First-principles data

Compound & Symmetry & System & experimental value & Method & Result \\
\hline
CaYIr$_{4}$ & #187 & - & - & r2SCAN meta-GGA & net magnetic moment 0.00 μB per atom \\
LuCu & #63 & - & - & r2SCAN+rVV10 & net magnetic moment 0.00 μB per atom \\
La2ZrTiO4N2 & P21 & - & - & TASK & calculated band gap 1.78 eV \\
CrO$_{2}$ & #162 & - & CrO2 (rutile, P42/mnm): saturation magnetisation 0.647 T (293 K) & r2SCAN+U & largest atomic moment 2.16 μB; magnetisation 0.83 T; size of the spin polarisation at Fermi level 100 %; lead of parallel spins over the best other order 69 meV per magnetic atom \\
BaPd$_{5}$Sb$_{4}$ & #82 & - & - & r2SCAN meta-GGA & formation energy -0.57 eV per atom \\
RbBa$_{2}$SiO$_{4}$F & #140 & - & - & HSE06 hybrid DFT & calculated band gap 6.08 eV \\
MoSiP$_{2}$S & #156 & temperature: 300 & - & Boltzmann equation in r2SCAN+rVV10 & mean lattice thermal conductivity in r2SCAN with dispersion forces at 300 K 51.1 W/(m K); lattice thermal conductivity in its worst direction at 300 K by the Boltzmann equation in r2SCAN 3.80 W/(m K); ratio of the best direction's lattice thermal conductivity to the worst's at 300 K by the Boltzmann equation in r2SCAN 19.66; mean width of the phonons, as a share of their frequency, at 300 K by the Boltzmann equation in r2SCAN 0.20 %; share of the lattice thermal conductivity that is tunnelling between modes at 300 K by the Boltzmann equation in r2SCAN 0.00 % \\
SrGa2S4 & Fddd & - & - & HSE06 hybrid DFT & formation energy -1.32 eV per atom \\